| formula | space group | theory | result |
|---|---|---|---|
| Ba3Sn4Bi4 | Immm | r2SCAN+rVV10 | mean atoms-in-molecules (AIM) charge on Ba 1.30 e; mean atoms-in-molecules (AIM) charge on Sn -0.30 e; mean atoms-in-molecules (AIM) charge on Bi -0.67 e |
| Cs2PaIBr5 | #107 | r2SCAN+rVV10 shifted to the HSE06 gap | absorption threshold for vertical transitions at α = 1 μm⁻¹ 4.42 eV; calculated absorption threshold measured from the band-gap energy 1.08 eV; absorption threshold for vertical transitions at α = 10 μm⁻¹ 5.76 eV; coefficient of direct absorption for 589 nm light 0.00 per μm; ideal PCE at 0.5 μm absorber thickness (direct transitions only) 0.0 % |
| KCaTbBr6 | P-31c | r2SCAN+rVV10 | average volume per atom 35.4 A^3/atom |
| YMg3Pd2 | #71 | r2SCAN meta-GGA | ε″ (interband, 3 eV) 6.6; ε″ (interband, 5 eV) 4.8 |
| BaAu4Si2 | Cmmm | r2SCAN meta-GGA | mean interband ε″ (800–2500 nm) 18 |
| CrRh | Pmma | r2SCAN meta-GGA | heat of formation -0.16 eV atom⁻¹ |
| SrZrPt | P4/nmm | r2SCAN meta-GGA | per-atom electron population of the occupied Zr(4d) states 3.2; Zr 4d-band center vs. EF (occupied states) -2.23 eV; per-atom electron population of the occupied Pt(5d) states 9.0; Pt 5d-band center vs. EF (occupied states) -3.85 eV |
| Hf2TiSe6 | #12 | r2SCAN+rVV10 | electronic density of states N(EF) with SO coupling 0.016 per eV per atom |